Crystal	Symmetry	System	Theory	Remark	Highest power factor over relaxation time (300 K) [×10¹⁰ W/(m K² s)]	Highest power factor over relaxation time (600 K) [×10¹⁰ W/(m K² s)]	Highest power factor over relaxation time (900 K) [×10¹⁰ W/(m K² s)]
Ba₂Ti₄O₉F₂	#12	holes	HSE06 + SOC	The holes are so heavy that they may hop rather than move in bands, which the calculation assumes	17	23	25